Computed values

Ge₂Sc₂Te₅ (space group P3m1); r²SCAN (remark: doubtful: it includes the strain energy of another functional's geometry); total energy with respect to the P-3m1 configuration with 29% unlike-atom pairs: 1.397 meV atom⁻¹